formula, symmetry, method, result
orthorhombic CaSn2Te4, Cmcm, r2SCAN+rVV10, mean Bader charge (Ca) 1.47 e; mean Bader charge (Sn) 0.74 e; mean Bader charge (Te) -0.74 e
rhombohedral InCrSe2, R3m, r2SCAN, mean Bader charge (In) 0.62 e; mean Bader charge (Cr) 1.25 e; mean Bader charge (Se) -0.94 e
tetragonal Sc(SO4)Cl, P4/nmm, r2SCAN, mean Bader charge (Sc) 2.18 e; mean Bader charge (S) 4.16 e; mean Bader charge (Cl) -0.69 e; mean Bader charge (O) -1.41 e
tetragonal MoNiRu2, P4/mmm, r2SCAN, mean Bader charge (Mo) 0.85 e; mean Bader charge (Ni) -0.20 e; mean Bader charge (Ru) -0.33 e